Calculations on orthorhombic Ni2Sr3O5 (Immm, #71) with PET-OMat-S (machine-learned potential) yield a bulk modulus of 91 GPa.
Calculations on trigonal MgPb2Se3 (P-3m1, #164) with PBE yield a bulk modulus of 51 GPa.
Calculations on cubic SrCs3 (Pm-3m, #221) with LDA yield a bulk modulus of 4 GPa.
With PET-MAD-S 1.6 (machine-learned potential), we obtain for orthorhombic AlIn3P2Sb2 (Amm2, #38) a bulk modulus of 55 GPa.